hexagonal iron palladium sulfide FePdS2 (P-6m2), -1% axial strain in the [0001] direction by LDA (remark: doubtful) -> average volume per atom 14.1 A^3/atom